Computed values

compound; space group; theory; hole effective mass mh* harmonically averaged over directions [m_0]; arithmetic mean of the Voigt and Reuss shear moduli [GPa]; E_Hill [GPa]; elastic modulus C11 [GPa]; elastic modulus C12 [GPa]
CdSSe4Zn4; I-4m2; PBEsol; 0.235; 25.86; 68.42; 106.0; 32.58